Computed values

compound; symmetry; case; method; remark; result
HgGaTeI; P3m1; sheet, 1 layer; mBEEF; doubtful; IP 5.90 eV
MgYAuAg; F-43m; (110)-oriented surface, t_film = 7.3 Å; GGA-PBEsol; -; electronic density of states near the Fermi level (within about 0.2 eV) 0.632 states/eV per atom
Ti2RuB2; P4/mbm; -; r²SCAN+rVV10; -; ΔHf -0.98 eV atom⁻¹
ZnAl2GeN4; I-42m; Bi substituting for Zn, 1 in 5; MACE-MPA-0 (machine-learned potential); -; substitutional energy 3.52 eV